Calculated properties

Crystal  Case  Functional  d_min(Ga–As) [Å]  max. Ga-As bond distance [Å]  Surface–adsorbate Ga–Cl bond length [Å]  Surface–adsorbate Ga–Hf bond length [Å]
bare GaAs(110)  surface Ga atom (bonded to 3 As, and to Cl and Hf of the adsorbate; 0.6 Å below the adsorbate-free surface's top heavy atom) beside intact adsorbed HfCl4, coverage 0.74 per nm²  r2SCAN+rVV10  2.37  2.44  2.46  3.21